ruthenium monosilicide (space group Pm-3m), silver diffusion via vacancies, substituting for Si, as a complex with a vacant Si site; optB86b-vdW on r2SCAN geometries (remark: not checked against measurements; activation energies built on it missed their lab check); barrier to long-range 3D migration 2.20 eV; highest saddle-point energy for solute jumps, relative to the most stable solute–vacancy pair 2.20 eV
titanium (space group P6_3/mmc), potassium diffusion via vacancies, substituting for Ti, as a complex with a vacant Ti site; r2SCAN meta-GGA (remark: not checked against measurements; a structure wasn't relaxed in its final electronic state); barrier to long-range 3D migration 1.35 eV; highest saddle-point energy for solute jumps, relative to the most stable solute–vacancy pair 1.35 eV; vacancy–solute binding energy, positive for attraction 1.26 eV
rhodium aluminide (space group Pm-3m), rhenium diffusion via vacancies, substituting for Rh, as a complex with a vacant Rh site; RPBE on r2SCAN geometries (remark: not checked against measurements; activation energies built on it missed their lab check); barrier to long-range 3D migration 4.14 eV; highest saddle-point energy for solute jumps, relative to the most stable solute–vacancy pair 4.14 eV
diffusion of the pair of substitutional Al and a vacancy on Si sites along the (112)[1-10] symmetric tilt grain boundary in C11b MoSi2; GGA-PBEsol (remark: not checked against measurements); barrier height for diffusive migration along [1-10] 1.96 eV; barrier height for diffusive migration along [11-1] 2.90 eV; lowest activation energy for migration along the boundary minus that in the bulk 1.34 eV; migration barrier in the easiest direction minus the bulk's, plus the segregation energy -0.80 eV
O vacancy transport along the (101) twin in m-HfO2, charge state 0; DD-PBE0 (remark: the same calculation in r2SCAN missed its lab check; not relaxed in its magnetic state; a lower path may exist); barrier height for diffusive migration along [010] 3.02 eV; lowest activation energy for migration along the boundary minus that in the bulk 0.93 eV; migration barrier in the easiest direction minus the bulk's, plus the segregation energy 0.12 eV
MoP (space group P-6m2), Pt migration by the vacancy mechanism, on Mo's site, paired with a vacancy of Mo; RPBE on r2SCAN geometries (remark: not checked against measurements; a structure wasn't relaxed in its final electronic state; a saddle isn't fully relaxed; an upper bound; activation energies built on it missed their lab check); Em in the (001) plane 3.61 eV; upper bound on the barrier to 3D long-range migration, Em 5.00 eV; highest saddle-point energy for solute jumps, relative to the most stable solute–vacancy pair 0.63 eV
Al3Sc (space group Pm-3m), Sb migration by the vacancy mechanism, on Al's site, paired with a vacancy of Al; r2SCAN meta-GGA (remark: not checked against measurements; activation energies built on it missed their lab check); barrier to long-range 3D migration 1.23 eV; highest saddle-point energy for solute jumps, relative to the most stable solute–vacancy pair 1.03 eV
zinc-blende ZnS (space group F-43m), germanium interstitial migration, path: the lowest for long-range travel, charge 0; DD-r2SCAN (remark: not checked against measurements); activation energy for migration 0.57 eV
dinickel silicide (space group Pnma), lithium diffusion via vacancies, Ni-site species + V_Ni pair, cell setting with b < a < c; RPBE on r2SCAN geometries (remark: not checked against measurements; activation energies built on it missed their lab check); energy barrier for migration parallel to [010] 1.22 eV; upper bound on the migration barrier within the (001) plane 1.29 eV; upper bound on the barrier to 3D long-range migration, Em 1.43 eV; highest saddle-point energy for solute jumps, relative to the most stable solute–vacancy pair 1.22 eV
iridium oxide (space group P4_2/mnm), bismuth diffusion via vacancies, substituting for Ir, as a complex with a vacant Ir site; optB86b-vdW on r2SCAN geometries (remark: not checked against measurements; activation energies built on it missed their lab check); energy barrier for migration parallel to [001] 4.70 eV; upper bound on the barrier to 3D long-range migration, Em 4.70 eV; highest saddle-point energy for solute jumps, relative to the most stable solute–vacancy pair 2.86 eV
diffusion of the interstitial N along the coincidence interface of NiAl(110) with two sheets of graphene, 9:20 interface supercell, layers twisted by 30°, graphene lattice strained 0.8% and -1.2%; rev-vdW-DF2 (remark: the same calculation in r2SCAN missed its lab check; an idealized interface); barrier height for diffusive migration along [001] 1.30 eV; barrier height for diffusive migration along [1-10] 1.29 eV; lowest activation energy for migration along the boundary minus that in the bulk 0.83 eV; migration barrier in the easiest direction minus the bulk's, plus the segregation energy -0.71 eV
WC (space group P-6m2), V migration by the vacancy mechanism, on W's site, paired with a vacancy of W; optB86b-vdW on r2SCAN geometries (remark: not checked against measurements; activation energies built on it missed their lab check); Em in the (001) plane 3.70 eV; upper bound on the barrier to 3D long-range migration, Em 4.13 eV; highest saddle-point energy for solute jumps, relative to the most stable solute–vacancy pair 2.81 eV
diffusion of the pair of substitutional Si and a vacancy on Cu sites along the (211) twin boundary in θ-CuAl2; RPBE (remark: not checked against measurements; a path might leave an antisite behind; a lower path may exist); barrier height for diffusive migration along [01-1] 1.38 eV; migration energy in the plane, orthogonal to [01-1] 1.38 eV; lowest activation energy for migration along the boundary minus that in the bulk 0.49 eV; migration barrier in the easiest direction minus the bulk's, plus the segregation energy 0.05 eV
diffusion of the pair of substitutional Zr and a vacancy on Al sites along the Σ5 (310)[001] symmetric tilt grain boundary in CsCl-type IrAl; r2SCAN meta-GGA (remark: not checked against measurements); barrier height for diffusive migration along [001] 3.44 eV
tantalum nitride (space group P-6m2), palladium interstitial migration; RPBE on r2SCAN geometries (remark: not checked against measurements); Em in the (001) plane 2.05 eV; upper bound on the barrier to 3D long-range migration, Em 3.83 eV; formation energy of the highest transition state for Pd migration, referenced to bulk Pd 13.38 eV; true interstitial energy above the ground-state configuration on a host lattice site 0.30 eV; migration barrier for purely interstitial diffusion, without occupying a host lattice site 2.66 eV
Ta2AlC (space group P63/mmc), Ti migration by the vacancy mechanism, starting from Ti on Al's site and a vacancy of Al, whose lowest pair has Ti moved to Ta's site; RPBE on r2SCAN geometries (remark: not checked against measurements; activation energies built on it missed their lab check); Em in the (001) plane 1.29 eV; highest saddle-point energy for solute jumps, relative to the most stable solute–vacancy pair 1.29 eV
zirconium diboride (space group P6/mmm), tantalum interstitial migration; RPBE on r2SCAN geometries (remark: not checked against measurements); Em in the (001) plane 1.64 eV; upper bound on the barrier to 3D long-range migration, Em 2.30 eV
cubic scandium oxide, vacancy-assisted diffusion of substitutional titanium on scandium sites, path: the lowest for long-range travel, charge -2; GGA-PBEsol (remark: not checked against measurements); activation energy for migration 2.79 eV
titanium monosilicide (space group Pnma), cobalt diffusion via vacancies, Si-site substitution plus Si vacancy, b < c < a cell convention; r2SCAN meta-GGA (remark: not checked against measurements; activation energies built on it missed their lab check); energy barrier for migration parallel to [010] 2.91 eV; upper bound on the barrier to 3D long-range migration, Em 3.07 eV; highest saddle-point energy for solute jumps, relative to the most stable solute–vacancy pair 1.05 eV
NiSi (space group Pnma), Sc migration by the vacancy mechanism, on Ni's site, paired with a vacancy of Ni, axes b < a < c; PBEsol on r2SCAN geometries (remark: not checked against measurements; an upper bound; activation energies built on it missed their lab check); energy barrier for migration parallel to [010] 2.51 eV; upper bound on the barrier to 3D long-range migration, Em 3.11 eV; highest saddle-point energy for solute jumps, relative to the most stable solute–vacancy pair 0.64 eV